With r2SCAN, we obtain for alpha-LiMgN [F-43m, No. 216] a cell parameter a of 4.959 Å. As measured, LiMgN (F-43m) has a = 4.97 Å (filled zincblende). With r2SCAN, we obtain for ordered Sn0.25Ge0.5Si0.25O2 [P2/m, No. 10] a V/N of 10 Å³/atom. Calculations on a neutral O vacancy in NpOS [P4/nmm] (24-atom cell, from the pure elements) with MACE-MPA-0 (machine-learned potential) yield an E_f of 4.3 eV. Calculations on the point defect V_Au (q = 0) in AuAg2In [I4/mmm, No. 139] (36-atom supercell, referenced to the pure elements) with MACE-MPA-0 (machine-learned potential) yield an E_f of 0.7 eV. Calculations on a neutral W vacancy (site 1 of 3) in NbW3S3Se5 [Cm] (24-atom cell) with HSE03 (remark: doubtful: the cell, or its vacuum, may be too small for this result) yield a N(E) within ~0.4 eV of EF of 0.290 states/eV per atom. With LDA, we obtain for the point defect Se_Te in V2Te [P4/nmm, No. 129] (1 in every 8 substituted) a N(E) within ~0.4 eV of EF of 0.853 states/eV per atom. Calculations on Re replacing Sn in SnSb2Te4 [R-3m] (1 in 4) with r2SCAN (remark: doubtful: it includes the strain energy of another functional's geometry) yield a ΔE_sub of 2.9 eV. With r2SCAN, we obtain for NbMo3Al4 [I4mm, No. 107] a N(E) within ~0.4 eV of EF of 0.608 states/eV per atom, a GH of 82.15 GPa, a Hill-averaged Young's modulus of 211.8 GPa, a ΔE_mix vs. P4/nmm MoAl and P4/nmm NbAl of 11.32 meV/atom, a Poisson's ratio νH in the Hill approximation of 0.289 and a polycrystalline P-wave velocity of 6.549 km s⁻¹.